DFT results

compound & symmetry & functional & crystal density [g/cm3] & formation energy with respect to competing phases [meV per atom] & cohesion energy [eV/atom] \\
\hline
rhombohedral YGe2Si6O & R-3m & DFT-r2SCAN & 3.54 & 7 & 4.98 \\